Calculated properties

CsLiS in P63/mmc; PBE (remark: without LO-TO splitting); maximum zone-center phonon frequency (no LO-TO splitting): 321 1/cm
HfO2 in P42/nmc, +3% biaxial strain in the (001) plane, other dimensions held; GW (G0W0@LDA); calculated minimum vertical band gap: 6.162 eV [lab value: unstrained HfO2 (phase not stated): smallest direct gap = 5.9 eV]
ordered WS0.5Se1.5 in P-6m2, P-6m2 order with 15% unlike pairs; HSE06@PBE; calculated band gap E_g: 1.14 eV
Ag4 Bi2 Sr1 in R-3m; SCAN (remark: doubtful: it includes the strain energy of another functional's geometry); ΔE_f: -0.24 eV atom⁻¹
ordered Si2.75Ge0.25N4 in P1, +2% uniaxial strain along [001]; HSE06@PBE; calculated minimum vertical band gap: 5.857 eV
Ga2AlB2N5 in Imm2, -3.6% biaxial strain in the (001) plane, other dimensions held; HSE06@PBE; calculated minimum vertical band gap: 4.386 eV
ordered AlP0.75As0.25 in Pmm2; r2SCAN; mean atomic volume: 21.0 Å^3/atom
rhombohedral Sb in R-3m, +2% biaxial strain in the (0001) plane; PBE+D3; lowest Γ-point phonon frequency excluding acoustic modes (imaginary reported as negative): 85.55 1/cm
monoclinic rubidium molybdate, +2.25% uniaxial strain along [100], other dimensions held; GLLB-SC; calculated minimum vertical band gap: 7.027 eV
Al6 Mo1 Ti1 in P4/mmm, -1% uniaxial strain along [001]; EAM (force field) (remark: doubtful: it relaxed to a cell whose proportions differ from the given one's by over 8%); energy relative to the unstrained structure: 0.204 meV atom⁻¹; longitudinal stress in uniaxial tension (+) or compression (−): -0.404 GPa
Na2 O1 Se1 in P31m; MACE-MPA-0 (machine-learned potential); single-crystal elastic constant C44: 2.66 GPa
ordered HfSe0.25S1.75, free-standing 2D crystal; PBE (remark: doubtful); ionization potential (IP): 6.21 eV
mercuric sulfide in P6_3mc; PBEsol+SOC (remark: doubtful: it includes the strain energy of another functional's geometry); ΔE_f: -0.19 eV atom⁻¹ [lab value: HgS (cinnabar, P3121): formation enthalpy = -13.9 kcal/mol, or -0.301 eV/atom (red form)]
sinoite (disilicon dinitride oxide); SCAN; m_h* (harmonic average over directions): 2.362 mₑ
MgCdTi4O8 in F-43m; PBE; N(E) within ~0.4 eV of E_F: 0.502 states/eV per atom; spin polarization around the Fermi energy: 30.48 %; largest single-site spin moment (m_max): 0.466 Bohr magnetons
Cd1 Rb1 Sb1 in P4/nmm, +2.4% biaxial strain in the (001) plane; LDA; lowest Γ-point phonon frequency excluding acoustic modes (imaginary reported as negative): 39.79 1/cm
Al2PAs in Cm; PBE; mean atomic volume: 22.5 Å^3/atom
Mg1 Pb1 Se1 Te1 in R3m; vdW-DF (remark: without LO-TO splitting); maximum zone-center phonon frequency (no LO-TO splitting): 192 1/cm
ZrSi5N8 in Pm; PBE; m_h* (harmonic average over directions): 1.173 mₑ
Hf1 Sc3 in P-6m2; LDA; ΔE_f: 0.01 eV atom⁻¹
GeHg2SnO5 in P3m1, at 4.5 GPa; PBE+D3(BJ); N(E) within ~0.2 eV of E_F: 0.191 states/eV per atom
ordered Sn0.5Si0.5O2 in Cmmm, +1% uniaxial strain along [001], other dimensions held; GW (G0W0@PBE); calculated band gap E_g: 3.51 eV
ordered Ta0.5Nb0.5B in Amm2, +1% uniaxial strain along [100]; PET-MAD-S 1.6 (machine-learned potential); mean atomic volume: 11.4 Å^3/atom
NaMgAs in P4/nmm, +2.4% biaxial strain in the (001) plane, other dimensions held; PBE (remark: without LO-TO splitting); maximum zone-center phonon frequency (no LO-TO splitting): 289 1/cm